{"compound": "interface between MgGa2 and Si (110)", "method": "r²SCAN", "interfacial energy γ [J m-2]": 0.87}
{"compound": "Ta2C on H-terminated diamond(110)", "method": "r²SCAN with HSE06 band edges", "remark": "this method failed its lab check", "n-type SBH [eV]": 4.87, "p-type SBH [eV]": 0.43}
{"compound": "crystalline ReW on amorphous HfO2 with 4.5 O/nm² between them", "method": "r²SCAN", "remark": "a learned potential made the glass; this method failed its lab check", "effective work function [eV]": 4.626}
{"compound": "junction between CdTe0.6875Se0.3125 and CdTe, strained to CdTe (001)", "method": "HSE06 + spin-orbit coupling", "conduction band offset E_c(CdTe) − E_c(CdTe0.6875Se0.3125) [eV]": 0.284, "valence band offset E_v(CdTe0.6875Se0.3125) − E_v(CdTe) [eV]": -0.076, "computed band gap of CdTe0.6875Se0.3125 [eV]": 1.059, "computed band gap of CdTe [eV]": 1.266}
{"compound": "PtSi(110)/Si(111) interface with Bi substituted for Si", "system": "2D concentration of 1.3×10¹⁴ atoms per cm²", "method": "r²SCAN", "remark": "an idealized interface; this method failed its lab check", "Schottky barrier height for electrons, φ_Bn [eV]": 0.36, "Φ_Bp [eV]": 0.41}
{"compound": "La2O3 (0001) (A-type sesquioxide type)/Pt (001) interface", "method": "r²SCAN+rVV10", "remark": "this method failed a lab check: a work of adhesion's change between two substrates", "interface separation energy [J m-2]": 1.41, "W_adh (upper limit 2 × metal surface energy) [J m-2]": 1.41, "contact angle [deg]": 116}
{"compound": "GeSe (001) (Pnma)/BN (110) (F-43m) heterojunction", "method": "r²SCAN+rVV10 with HSE06 band edges", "valence band offset E_v(GeSe) − E_v(BN) [eV]": 2.44, "conduction band offset E_c(GeSe) − E_c(BN) [eV]": -2.02}
{"compound": "YSi2 (101) (I4_1/amd)/CuAlS2 (101) (I-42d) junction", "method": "r²SCAN+rVV10", "remark": "this method failed a lab check: work of separation", "work of separation per unit area [J m-2]": 1.35}